Calculated properties

[PBEsol+DMFT] Co3Si [Fm-3m], Si_Co^0 defect (next to 8 Co), 32-atom supercell: long-time d-shell moment in the paramagnet (maximum over sites) = 1.578 μ_B, largest instantaneous d-shell magnetic moment = 1.830 μ_B
[PBEsol+DMFT] Cs2VF6 [Fm-3m], Cr substituting for V, 1 in 4: long-time d-shell moment in the paramagnet (maximum over sites) = 2.913 μ_B, largest instantaneous d-shell magnetic moment = 3.033 μ_B
[PBEsol+DMFT] (010)-oriented MoCS surface [Cmc21], 10.1 Å thick film: long-time d-shell moment in the paramagnet (maximum over sites) = 0.116 μ_B, largest instantaneous d-shell magnetic moment = 1.744 μ_B, quasiparticle mass renormalisation = 1.103
[PBEsol+DMFT] La3RhZn3SnGe [P-6]: long-time d-shell moment in the paramagnet (maximum over sites) = 0.019 μ_B, largest instantaneous d-shell magnetic moment = 1.145 μ_B, quasiparticle mass renormalisation = 1.009
[PBEsol+DMFT] Sc3PdAg3O8 [C2/m], Hg_Ag defect (site 2 of 2), 1 out of 6: long-time d-shell moment in the paramagnet (maximum over sites) = 0.422 μ_B, largest instantaneous d-shell magnetic moment = 1.153 μ_B
[PBEsol+DMFT] (100)-oriented WTiO4 surface [P21212], 7.0 Å thick film: long-time d-shell moment in the paramagnet (maximum over sites) = 0.187 μ_B, largest instantaneous d-shell magnetic moment = 1.289 μ_B, quasiparticle mass renormalisation = 1.106
[PBEsol+DMFT] Cr3Se4 [P-1], vanadium substituting for Cr (site 1 of 2), 1 out of 12: long-time d-shell moment in the paramagnet (maximum over sites) = 3.850 μ_B, largest instantaneous d-shell magnetic moment = 4.000 μ_B
[PBEsol+DMFT] TiVO4 [Pmma]: long-time d-shell moment in the paramagnet (maximum over sites) = 0.934 μ_B, largest instantaneous d-shell magnetic moment = 1.552 μ_B, quasiparticle mass renormalisation = 4.935
[PBEsol+DMFT] PtNi12Sb3 [P4/mmm]: long-time d-shell moment in the paramagnet (maximum over sites) = 0.272 μ_B, largest instantaneous d-shell magnetic moment = 1.057 μ_B
[PBEsol+DMFT] MgScTiS4 [Imma]: long-time d-shell moment in the paramagnet (maximum over sites) = 0.885 μ_B, largest instantaneous d-shell magnetic moment = 1.521 μ_B
[PBEsol+DMFT] Ti2VC2 [C2/m], (001) surface, 5.5 Å film: long-time d-shell moment in the paramagnet (maximum over sites) = 0.472 μ_B, largest instantaneous d-shell magnetic moment = 1.891 μ_B, quasiparticle mass renormalisation = 1.277
[PBEsol+DMFT] NiAu2Zn [P4mm], (110) surface, 4.0 Å film: long-time d-shell moment in the paramagnet (maximum over sites) = 0.313 μ_B, largest instantaneous d-shell magnetic moment = 0.968 μ_B, quasiparticle mass renormalisation = 1.864
[PBEsol+DMFT] GaS [R-3m], Ti substituting for Ga, 1 in 14: long-time d-shell moment in the paramagnet (maximum over sites) = 0.972 μ_B, largest instantaneous d-shell magnetic moment = 1.525 μ_B
[PBEsol+DMFT] Ti6Ru7Al16 [Fm-3m], Al_Ti^0 defect, 29-atom supercell: long-time d-shell moment in the paramagnet (maximum over sites) = 0.167 μ_B, largest instantaneous d-shell magnetic moment = 1.629 μ_B
[PBEsol+DMFT] Fe7Al4Ge6 [Im-3m], Si substituting for Al, 1 in 8: long-time d-shell moment in the paramagnet (maximum over sites) = 1.100 μ_B, largest instantaneous d-shell magnetic moment = 1.927 μ_B
[PBEsol+DMFT] Hf3V2S10 [C2/m], two-dimensional structure, 1-layer: long-time d-shell moment in the paramagnet (maximum over sites) = 0.836 μ_B, largest instantaneous d-shell magnetic moment = 1.887 μ_B, quasiparticle mass renormalisation = 1.673
[PBEsol+DMFT] TaNb2O6 [P42/mnm], (001) surface, 8.7 Å film: long-time d-shell moment in the paramagnet (maximum over sites) = 0.302 μ_B, largest instantaneous d-shell magnetic moment = 1.459 μ_B, quasiparticle mass renormalisation = 1.300
[PBEsol+DMFT] La2CoCuC [P4/mmm], Pt_Cu defect, 1 out of 6: long-time d-shell moment in the paramagnet (maximum over sites) = 0.236 μ_B, largest instantaneous d-shell magnetic moment = 1.501 μ_B
[PBEsol+DMFT] BaFeRhAs2 [I-4m2]: long-time d-shell moment in the paramagnet (maximum over sites) = 0.475 μ_B, largest instantaneous d-shell magnetic moment = 1.888 μ_B, quasiparticle mass renormalisation = 1.358
[PBEsol+DMFT] Ni3Sn2In [Cmcm]: long-time d-shell moment in the paramagnet (maximum over sites) = 0.050 μ_B, largest instantaneous d-shell magnetic moment = 0.968 μ_B, quasiparticle mass renormalisation = 1.206
[PBEsol+DMFT] Fe2Co2Al7 [C2/m]: long-time d-shell moment in the paramagnet (maximum over sites) = 0.560 μ_B, largest instantaneous d-shell magnetic moment = 1.740 μ_B, quasiparticle mass renormalisation = 1.626
[PBEsol+DMFT] Co3Ag2 [P3m1]: long-time d-shell moment in the paramagnet (maximum over sites) = 1.655 μ_B, largest instantaneous d-shell magnetic moment = 1.879 μ_B
[PBEsol+DMFT] (10-10)-oriented Mn3Sn surface [P63/mmc], 9.3 Å thick film: long-time d-shell moment in the paramagnet (maximum over sites) = 2.660 μ_B, largest instantaneous d-shell magnetic moment = 3.087 μ_B
[PBEsol+DMFT] (001)-oriented Cr3Co surface [Cmcm], 6.0 Å thick film: long-time d-shell moment in the paramagnet (maximum over sites) = 1.754 μ_B, largest instantaneous d-shell magnetic moment = 2.731 μ_B, quasiparticle mass renormalisation = 2.453
[PBEsol+DMFT] CrPt4PdP [P4/mmm], Ga substituting for Pt, 1 in 16: long-time d-shell moment in the paramagnet (maximum over sites) = 4.008 μ_B, largest instantaneous d-shell magnetic moment = 4.150 μ_B
[PBEsol+DMFT] Ti2AlC MAX phase: long-time d-shell moment in the paramagnet (maximum over sites) = 0.007 μ_B, largest instantaneous d-shell magnetic moment = 1.553 μ_B
[PBEsol+DMFT] VFe5S8 [Pm]: long-time d-shell moment in the paramagnet (maximum over sites) = 0.607 μ_B, largest instantaneous d-shell magnetic moment = 1.854 μ_B, quasiparticle mass renormalisation = 1.573
[PBEsol+DMFT] NbW4CN4 [P3m1], P_N defect (site 3 of 4), doped with 25% phosphorus: long-time d-shell moment in the paramagnet (maximum over sites) = 0.088 μ_B, largest instantaneous d-shell magnetic moment = 1.692 μ_B
[PBEsol+DMFT] LaCoAs2 [I4/mmm]: long-time d-shell moment in the paramagnet (maximum over sites) = 0.477 μ_B, largest instantaneous d-shell magnetic moment = 1.467 μ_B
[PBEsol+DMFT] Ti2NbZn3 [P4/mmm]: long-time d-shell moment in the paramagnet (maximum over sites) = 0.460 μ_B, largest instantaneous d-shell magnetic moment = 1.762 μ_B, quasiparticle mass renormalisation = 1.442
[PBEsol+DMFT] Ta2VO6 [C2/m], (010) surface, 7.4 Å film: long-time d-shell moment in the paramagnet (maximum over sites) = 2.949 μ_B, largest instantaneous d-shell magnetic moment = 3.025 μ_B
[PBEsol+DMFT] (11-20)-oriented PdAu2 surface [R-3m], 4.3 Å thick film: long-time d-shell moment in the paramagnet (maximum over sites) = 0.096 μ_B, largest instantaneous d-shell magnetic moment = 0.647 μ_B, quasiparticle mass renormalisation = 1.067